{"compound": "Cr_Mo–H_ad defect pair in a free-standing trigonal-prismatic (2H) MoS₂ monolayer", "method": "DFT-HSE06", "remark": "such sites, shapes and spins missed their lab check", "Bader charge on Cr (q = -1) [e]": 1.23, "nearest-neighbour H–S distance in charge state -1 [Å]": 1.35, "height of hydrogen above the surface atomic plane of the 2D layer (charge state -1) [Å]": 1.10, "Bader charge on H (q = -1) [e]": 0.01}
{"compound": "cubic boron arsenide", "system": "Cr dopant on a B site (CrB)", "method": "DFT-r2SCAN", "Bader charge on Cr for defect charge state q = +1 [e]": 0.90, "Bader charge on Cr for defect charge state q = 0 [e]": 0.86, "Bader charge on Cr for defect charge state q = -2 [e]": 0.71}